[r2SCAN+rVV10] a shorted capacitor of polar (Pca21) Hf0.5Zr0.5O2 (111) between Ru(0001) electrodes, 6 cation planes thick, ordered alloy, hcp Ru strained to fit the film, abrupt single-domain model, polarization counted from cubic fluorite, polarized from bottom to top, with one added O atom just above cation plane 1 from the bottom (by its place in the cubic fluorite), one per 45 Å², neutral cell (remark: not checked against measurements; the defect is spread over several sites): formation energy of the added O (relative to O2 at 0 K, uncorrected) = -1.88 eV, electron donation from the defect to the bottom electrode (BE) atoms by Bader partitioning = -0.68, defect-induced change in total Bader electron population of the top electrode's host atoms = -0.08, Bader charge of the added O = -1.30 e